Calculated properties

crystal; case; method; remark; defect formation energy of the vacancy (chemical potential from N2 at 0 K, no correction applied) [eV]
parallel-plate capacitor of wurtzite-type AlN(0001) with both W(110) plates grounded; 8 cation planes thick, bcc W strained to fit the film, abrupt single-domain model, polarized from bottom to top, with one N vacancy in the layer of cation plane 6 from the bottom, one per 42 Å², neutral cell; LDA on r2SCAN+rVV10 geometries; not checked against measurements; 5.58